{"formula": "ordered W0.5Mo0.5Se1.5Te0.5", "sg": "#156", "xc": "PBE+D3(BJ)", "computed minimum direct band gap [eV]": 0.969}